Calculated properties

compound; symmetry; functional; result
Ga2O6Sr3; #148; HSE06, of the electrons alone, at long wavelengths; "double refraction 0.014; refraction index 1.751"
Tm3Ni3Al; Cmcm; r²SCAN; "ratio of the second-largest to the largest principal plasma energy 0.64; solar absorptance α_s (flat surface) 38 %; visible light transmission (VLT) at 10 nm film thickness 28.2 %; plasmonic quality factor −ε_1/ε_2 at 555 nm 0.19; 555 nm reflectivity 53 %; reflectivity difference ΔR between polarisations at λ = 555 nm 7 points"